Simulation summary

## Al2AsIn3P4 (R3m, #160), (11-20) slab, d_slab = 6.1 Å
DFT-LDA results
mean nearest-neighbor separation: 2.413 Å
distance between the top and bottom atomic planes of the slab: 4.857 Å
minimum nearest-neighbour distance: 2.310 Å

## ZrSn3S8 (P2/m), sheet, 2 layers
HSE06@PBE results
CBM depth below vacuum: 5.5 eV

## cubic NZr, (001) slab, d_slab = 6.9 Å
DFT-LDA results
workfunction: 2.6 eV
measured: NZr (Fm-3m): work function 3.9 eV

## B3 CTi, (110) slab, d_slab = 8.3 Å
DFT-LDA results
CBM depth below vacuum: 3.7 eV

## SSeSn, nanosheet
PBE+D3(BJ) results
remark: doubtful
CBM depth below vacuum: 5.0 eV

## MoSeTe (R3m), sheet, 3 layers
r2SCAN meta-GGA results
remark: doubtful: the gap is so narrow that the bands may be crossed or inverted
theoretical energy gap: 0.1 eV

## BiSSbTe2, nanosheet
HSE06@PBE results
remark: doubtful
valence band maximum below the vacuum level: 5.0 eV

## CdMg2O4Zn (P3m1, #156)
HSE06 hybrid DFT results
theoretical largest eigenvalue gap in the neighborhood of the Fermi level: 2.455 eV
theoretical occupied-unoccupied gap: 2.455 eV

## Al5Ni (C2/m, #12)
PET-OMat-S (machine-learned potential) results
mean atomic volume: 15 Å³/atom

## BiLiPd2 (Fm-3m, #225), (110) slab, d_slab = 9.1 Å
GGA-PBEsol results
γ_surf: 0.7 J m⁻²

## antifluorite Mg2Si, (110) slab, d_slab = 11.2 Å
GGA-PBEsol results
γ_surf: 0.9 J m⁻²

## As4I4Ir3Rh, nanosheet
MACE-MPA-0 (machine-learned potential) results
E_f: 0.0 eV/atom